[EAM (force field)] FeMo2 [P-3m1], P-3m1 ordering, 67% unlike pairs: elastic constant C44 = 93.44 GPa, Poisson's ratio (Hill average) = 0.287, longitudinal speed of sound in a polycrystal = 5.920 km/s, transverse speed of sound in a polycrystal = 3.236 km/s, elastic Debye temperature = 441.8 K
[GFN1-xTB (tight binding)] Si3C2Ge [Cm], ε_biax = +0.75% in the (001) plane: theoretical smallest direct gap = 0.882 eV
[SevenNet-l3i5+D3(BJ) (machine-learned potential)] Hf3SnS8 [P-3m1], ε_biax = +1% in the (0001) plane: volume = 22.1 Å³/atom
[DFT (PBEsol)] GaIn3N4 [P3m1], applied [11-20]–[0001] shear of +1.8%: mean distance to the nearest neighbour = 2.071 Å, shortest distance from N to its first shell of neighbours = 1.928 Å, longest distance from N to its first shell of neighbours = 2.178 Å
[hybrid DFT (HSE06)] TiSnS4 [P3m1]: theoretical smallest direct gap = 1.403 eV
[hybrid DFT (HSE06)] CdHgAsBr [R3m]: theoretical band gap = 0.00 eV
[DFT (PBEsol)] MoRu [P-6m2], -3.6% biaxial (0001) strain at constant perpendicular cell length: mean distance to the nearest neighbour = 2.641 Å, shortest distance from Mo to its first shell of neighbours = 2.641 Å, longest distance from Mo to its first shell of neighbours = 2.678 Å
[RPBE] In3GaO6 [R3], ε_biax = -0.75% in the (0001) plane: theoretical band gap = 1.61 eV